First-principles data

Within r2SCAN, a molybdenum-for-yttrium substitution in YAG (Y3Al5O12) is found to have a shortest Mo–O separation, defect charge +3 of 2.04 Å, a Mo off-site displacement, q = +3 of 0.02 Å, a shortest Mo–O separation, defect charge 0 of 2.16 Å, a Mo off-site displacement, q = 0 of 0.07 Å, a shortest Mo–O separation, defect charge -1 of 2.32 Å and a Mo off-site displacement, q = -1 of 0.05 Å.
Within DD-RSH-CAM, a molybdenum-for-tantalum substitution in B-Ta2O5 [C2/c] is found to have a shortest Mo–O separation, defect charge -2 of 1.99 Å, a Mo off-site displacement, q = -2 of 0.12 Å, a shortest Mo–O separation, defect charge -3 of 2.01 Å and a Mo off-site displacement, q = -3 of 0.24 Å.